Calculations on Sn substituting for Al in LaPt3Al2 (P6/mmm) (1 in 12) with BEEF-vdW yield a mean density of states in a window of roughly ±0.4 eV centred on EF of 0.417 states/eV per atom. Calculations on the (100) surface of SrMg2In6 (Immm) (6.7 Å film) with hybrid DFT (HSE06) (remark: doubtful: the cells may differ in a second way, such as a distortion that only some of them made, so their differences needn't come from the stated change) yield a mean density of states in a window of roughly ±0.2 eV centred on EF of 0.425 states/eV per atom.